Formula & Space group & System & Method & Remark & Mean outward relaxation of the nearest neighbours around the defect [Å] & Maximum atomic displacement in the host lattice [Å] \\
\hline
Sn3GeSi2N8 & Pm & neutral Sn-on-Si antisite (site 2 of 2), 28-atom cell & GGA-PBEsol & - & 0.224 & 0.314 \\
yttrium niobate (YNbO₄) & P2₁ & neutral oxygen monovacancy (site 1 of 4), 24-site supercell & r²SCAN & - & 0.079 & 0.287 \\
ordered SnMoS₀.₅Se₃.₅ & P3m1 & neutral selenium monovacancy (site 2 of 7), 36-site supercell & rev-vdW-DF2 & - & 0.303 & 1.644 \\
Ti₂HfN₃ & P-3m1 & neutral titanium on the hafnium site, 24-site supercell & GGA-PBEsol & - & -0.033 & 0.040 \\
ordered Hf₀.₈Zr₀.₂C & R-3m & neutral zirconium on the hafnium site (site 2 of 2), 30-site supercell & GGA-PBE & - & 0.014 & 0.014 \\
ordered Ge₀.₂₅Si₀.₇₅ & P3m1 & neutral silicon on the germanium site (site 3 of 3), 48-site supercell & GGA-PBEsol & - & -0.032 & 0.043 \\
germanium carbide (GeC) & R3m & neutral carbon monovacancy (site 5 of 5), 30-site supercell & GGA-PBEsol & - & -0.070 & 0.114 \\
HfZr₂SiO₈ & Cmm2 & neutral hafnium on the zirconium site (site 1 of 2), 24-site supercell & GGA-PBE & - & -0.010 & 0.015 \\
LiSbSe₂ & R-3m & neutral selenium monovacancy, 28-site supercell & GGA-PBEsol & - & -0.019 & 0.234 \\
SnGaTe₂ & P4/mmm & neutral gallium monovacancy, 32-site supercell & r²SCAN & - & 0.155 & 0.181 \\
zincblende gallium nitride & - & neutral nitrogen monovacancy, 32-site supercell & LDA & - & -0.060 & 0.060 \\
half-Heusler BiMgLi & - & neutral magnesium monovacancy, 24-site supercell & GGA-PBEsol & - & -0.149 & 0.149 \\
Ga₂S₂Te & I4₁md & neutral sulfur monovacancy, 30-site supercell & GGA-PBEsol & - & 0.043 & 1.010 \\
CuAuCs₆O₂ & P-6m2 & neutral cesium monovacancy (site 2 of 2), 30-site supercell & GGA-PBEsol & - & 0.209 & 0.572 \\
HfTi3Si8 & C222 & neutral Ti vacancy (site 2 of 2), 36-atom cell & r²SCAN & - & -0.031 & 0.136 \\
ordered Sc₀.₇₅Al₀.₂₅N & Pm-3m & neutral scandium monovacancy, 32-site supercell & GGA-PBEsol & - & 0.088 & 0.116 \\
ordered In₀.₁₂₅Ga₀.₅Al₀.₃₇₅Sb₀.₇₅As₀.₂₅ & Pm & neutral antimony monovacancy (site 4 of 6), 32-site supercell & GGA-PBEsol & - & -0.273 & 0.632 \\
FeCoF4 & Cmmm & neutral Co vacancy, 24-atom cell & GGA-PBE & - & 0.184 & 0.227 \\
ordered Ge₀.₁₂₅Si₀.₈₇₅ & P3m1 & neutral silicon monovacancy (site 3 of 7), 32-site supercell & r²SCAN & doubtful: the cell, or its vacuum, may be too small for this result & 0.389 & 0.667 \\
ZrTi2N3 & I4/mmm & neutral Zr vacancy, 30-atom cell & r²SCAN & - & 0.081 & 0.143 \\
AuCu2Sn3 & P-1 & neutral Cu vacancy (site 1 of 3), 24-atom cell & GGA-PBEsol & - & -0.056 & 0.086 \\
chalcopyrite magnesium silicon arsenide & I-42d & neutral arsenic monovacancy, 32-site supercell & r²SCAN & - & -0.191 & 0.291 \\
ordered PbS₀.₂₅Se₀.₇₅ & Pmmm & neutral sulfur on the selenium site (site 1 of 2), 32-site supercell & GGA-PBEsol & - & -0.047 & 0.052 \\
ScInCu₂O₄ & P-3m1 & neutral scandium monovacancy, 32-site supercell & GGA-PBEsol & - & 0.222 & 0.233 \\